Simulation summary

LiF(100), ligand transfer F* + SiCl4 → Cl* + SiFCl3, which hands Cl to a top Li atom (originally bonded to 5 F), 1.18 nm^2 surface supercell
functional: r2SCAN+rVV10
length of the new Cl-Li bond in the product: 2.37 Å